LDA run on rutile (100) TiO2/SiO2 SL, 7 and 1 cation planes in turn, stress-free, space group P2/m, the ideal rutile cell's axes (remark: not checked against measurements) finished: lattice constant a = 4.528 Å, lattice constant b = 4.492 Å, lattice constant c = 2.887 Å, volume per formula unit = 29.36 Å³, largest deviation of a cell angle from 90° = 0.3 degrees